[r²SCAN] LaNi2Ga (P63/mmc), (10-10)-oriented surface, slab thickness = 7.2 Å: specific surface energy = 1.6 J/m2
[BEEF-vdW] Y6BiSe5 (C2/m), Te substituting for Se (site 2 of 3), 1 in 15: DOS near EF (about ±0.4 eV) = 0.476 states/eV per atom
[HISS] CuGaW2O8 (C2/c), N substitutional on O (next to 1 Cu and 2 W), 1 in every 32 substituted (remark: doubtful): calculated largest energy gap near the Fermi level = 1.128 eV
[PET-OMAD-S (machine-learned potential)] orthorhombic LaTaO4, (110)-oriented surface, slab thickness = 7.6 Å: specific surface energy = 0.6 J/m2
[HSE06] Cu2HgSiSTe3 (Cm), In substitutional on Hg, 1 in every 4 substituted: calculated largest energy gap near the Fermi level = 0.340 eV, calculated energy separation between the highest filled and lowest empty states = 0.000 eV
[r²SCAN] Pt2ZnSi2 (C2/m), (110) surface, 12.4 Å film (remark: doubtful: the cells may differ in a second way, such as a distortion that only some of them made, so their differences needn't come from the stated change): WF = 4.8 eV
[r²SCAN] Pt4NiCu4 (I4/mmm): lowest optical-branch frequency at the BZ center (negative for an imaginary mode) = 72.55 cm^-1
[r²SCAN] LaPd5Ge2 (C2/m): D_calc = 9.559 g cm⁻³, average nearest-neighbor distance ⟨dNN⟩ = 2.532 Å, mean nearest-neighbour (NN) distance of lanthanum for a coordination number of 12 = 3.278 Å
[PBEsol] VPd2Ag (P4/mmm), (110)-oriented surface, slab thickness = 3.9 Å: WF = 4.7 eV
[r²SCAN] MnFeB8 (P2/m): Poisson's ratio νH in the Hill approximation = 0.171, longitudinal sound speed in the polycrystalline material = 11.45 km s⁻¹, vt (polycrystal) = 7.209 km s⁻¹, Debye temperature derived from elastic moduli = 1226 K
[PBEsol] fluorite PaO2, Nb substitutional on Pa, 1 in every 8 substituted: unit-cell parameter a = 5.347 Å, average bond length at the dopant site (8 nearest neighbors) = 2.287 Å, ΔV/V (per-atom volumes) = -2.475 %
[LDA] K2MgSnTe4 (I-42m): ΔHf = -0.8 eV per atom
[PBEsol] LaIr6Sn4 (P-6m2): DOS near EF (about ±0.4 eV) = 0.473 states/eV per atom
[HSE06] CsAgTeS3 (P21/c), P substitutional on S (site 3 of 3), 1 in every 12 substituted (remark: doubtful: it includes the strain energy of another functional's geometry): substitutional energy = 1.9 eV
[HSEsol] Ti5Fe4Ga (P4/mmm), neutral vacancy on the Ga sublattice, 40-site supercell: DOS near EF (about ±0.4 eV) = 0.258 states/eV per atom
[HSE12+SOC] Zn5Se2Te3 (Imm2), (100) surface, 8.3 Å film (remark: doubtful: it includes the strain energy of another functional's geometry): specific surface energy = 0.3 J/m2